[r2SCAN+rVV10 on r2SCAN geometries] Ir in Fm-3m, #225, cleavage along a (111) plane decorated with B interstitials, B areal density 3.91 nm⁻², i.e. 1 per 4 in-plane primitive cells, uncharged cell, interlayer spacing 2.22 Å at the cut (remark: not checked against measurements): change in rigid work of separation per B atom relative to the pure crystal = -1.01 eV, maximum traction under rigid separation (estimated at the r2SCAN peak-traction opening) = 38.2 GPa, relative shift of the maximum traction from the pure-crystal value, estimated at the opening of maximum traction in r2SCAN = -15.3 %